Computed values

ZrZn$_3$ (P6$_3$/mmc), temperature: 1000 by PET-MAD corrected by r2SCAN -> difference between the highest and lowest linear thermal expansion coefficients along the crystallographic axes over 300–1000 K, from molecular dynamics with a DFT-corrected machine-learning potential 8.7 ×10⁻⁶ K⁻¹